Calculated properties

According to r²SCAN+rVV10, TiF4 on clean RuAl(110) (coverage 1.00 per nm², intact) has a shortest bond from adsorbate Ti to surface Ru of 2.36 Å, a shortest bond from adsorbate F to surface Ru of 2.18 Å, a shortest bond from adsorbate F to surface Al of 1.85 Å and a largest change in Ti-F bond length on adsorption of 0.270 Å.
At the vdW-DF2 level, TiI4(ads) on clean Ru(0001) (coverage 0.99 per nm², intact) (remark: partly dissociated, with a bond stretched by over 18%; at best metastable, as a reacted form is lower in r2SCAN+rVV10) shows a shortest bond from adsorbate Ti to surface Ru of 2.20 Å.